DFT results

AlGa5N2P4 (space group #8), under uniaxial strain of -3% in the [010] direction; MACE-MPA-0 (machine-learned potential); strain energy 5.192 meV per atom; uniaxial stress σ (positive in tension) -3.094 GPa